Computed values

| formula | symmetry | method | remark | net moment [μB/atom] | experiment |
|---|---|---|---|---|---|
| Zr<sub>3</sub>Ca<sub>5</sub>Ge<sub>6</sub>SiTeO<sub>28</sub> | No. 1 | r2SCAN meta-GGA | - | 0.00 | - |
| Zn3InBi3 | P3m1 | r2SCAN+rVV10 | - | 0.00 | - |
| Al3TiN4 | P-43m | r2SCAN meta-GGA | - | 0.10 | - |
| WHf<sub>3</sub>N<sub>6</sub> | No. 36 | r2SCAN meta-GGA | - | 0.00 | - |
| MnCaN<sub>2</sub> | No. 14 | r2SCAN meta-GGA | - | 0.00 | - |
| Al2HfS5 | P63mc | r2SCAN+rVV10 | - | 0.00 | - |
| Sn<sub>3</sub>Sc<sub>2</sub>Ba | No. 12 | r2SCAN meta-GGA | the magnetic order is undecided | 0.00 | - |
| calcium indate | No. 63 | r2SCAN meta-GGA | - | 0.00 | - |
| ZrInAgTe<sub>4</sub> | No. 129 | r2SCAN+rVV10 | - | 0.00 | - |
| NaCoTaO4 | P4122 | r2SCAN+U | - | 0.00 | - |
| TaAl<sub>2</sub>O<sub>5</sub> | No. 1 | r2SCAN meta-GGA | - | 0.00 | - |
| thallium metavanadate | No. 221 | r2SCAN meta-GGA | - | 0.09 | - |
| Mo<sub>2</sub>ScN<sub>3</sub> | No. 63 | r2SCAN meta-GGA | - | 0.00 | - |
| TiHf<sub>3</sub>N<sub>5</sub> | No. 63 | r2SCAN meta-GGA | - | 0.00 | - |
| Ta<sub>2</sub>MgLa<sub>2</sub>Ca<sub>3</sub>O<sub>12</sub> | No. 1 | r2SCAN meta-GGA | - | 0.00 | - |
| orthoferrite ytterbium ferrite | - | r2SCAN meta-GGA | the magnetic order is undecided | 0.00 | saturation moment per atom = 0.009 μB (orthoferrite, in a saturating field, weak ferromagnetic moment of canted antiferromagnet) |
| Cu6Sn | P63/m | r2SCAN meta-GGA | - | 0.00 | - |
| BiAu<sub>7</sub>Cr | No. 6 | r2SCAN meta-GGA | - | 0.00 | - |
| TaCsS<sub>4</sub> | No. 8 | HSE06 hybrid DFT | - | 0.00 | - |
| Mg3Mn2N4 | C2/c | r2SCAN meta-GGA | - | 0.00 | - |
| RuTiSrKO<sub>6</sub> | No. 47 | r2SCAN meta-GGA | - | 0.00 | - |
| zirconium dioxide | No. 139 | r2SCAN meta-GGA | - | 0.00 | - |
| TaAuSe | No. 147 | r2SCAN+rVV10 | the magnetic order is undecided | 0.00 | - |
| Al<sub>8</sub>Pd<sub>2</sub>NiCoFe<sub>4</sub> | No. 139 | r2SCAN+rVV10 | - | 0.16 | - |
| WMg<sub>2</sub>Se<sub>4</sub> | No. 14 | r2SCAN+rVV10 | - | 0.00 | - |
| Ni<sub>2</sub>La<sub>5</sub>SrN<sub>6</sub> | No. 129 | r2SCAN meta-GGA | the magnetic order is undecided | 0.09 | - |
| ScYSr<sub>3</sub>As<sub>4</sub> | No. 8 | r2SCAN meta-GGA | - | 0.00 | - |
| Sn<sub>2</sub>MgBaSe<sub>6</sub> | No. 162 | r2SCAN meta-GGA | - | 0.00 | - |
| Rb3LiGe2Si2 | Pnma | r2SCAN meta-GGA | - | 0.00 | - |
| RhRb<sub>3</sub>O<sub>2</sub> | No. 92 | r2SCAN meta-GGA | the magnetic order is undecided | 0.33 | - |
| ordered Ga<sub>0.625</sub>Al<sub>0.375</sub>As | No. 81 | r2SCAN meta-GGA | - | 0.00 | - |
| FeZnBi<sub>2</sub>Te<sub>5</sub> | No. 13 | r2SCAN+rVV10 | - | 0.00 | - |